{"formula": "CaRh2B2", "sg": "Fddd", "case": "r2SCAN-optimized geometry with lattice parameters a < b < c", "xc": "GGA-PBEsol", "average carrier speed at the Fermi level [×10⁵ m/s]": 4.54}
{"formula": "alpha-GeTe", "sg": "R3m", "case": "vanadium (V, which isn't a vacancy) on Ge's site", "xc": "r2SCAN+rVV10", "vanadium Bader net charge at a total defect charge of 0 [e]": 1.06}